Calculated properties

With PET-OMat-S (machine-learned potential), we obtain for MgHg$_3$S$_3$Se (R3m, #160) (remark: without LO-TO splitting) a highest zone-center phonon of 330 cm⁻¹. Calculations on half-Heusler yttrium platinum bismuthide (under biaxial strain of -4.5% in the (111) plane) with r2SCAN meta-GGA (remark: without LO-TO splitting) yield a highest zone-center phonon of 181 cm⁻¹. Calculations on fluorite-type Al$_2$Cu (Fm-3m, #225) with PET-OMat-S (machine-learned potential) (remark: without LO-TO splitting) yield a highest zone-center phonon of 272 cm⁻¹. With PET-MAD-S 1.6+D3(BJ) (machine-learned potential), we obtain for magnesium zinc chloride (MgZn$_3$Cl$_8$) (Immm, #71) (remark: without LO-TO splitting) a highest zone-center phonon of 338 cm⁻¹.